Simulation summary

Q: What does DD-PBE0 on HSE06 geometries give for interstitial F next to interstitial H in wurtzite GaN (P63mc) (charge +1, spin 1/2, about C1 symmetry, nucleus: Ga with 4 N at 1.93 to 1.96 Å, 4.32 Å from the atom with the most spin) (remark: a lower, rearranged state exists; the isotropic part lacks core polarization)?
A: The ⁶⁹Ga isotropic hyperfine coupling is 17.6 MHz and the b(⁶⁹Ga) (axial hf term, A∥ = a + 2b) is 4.99 MHz.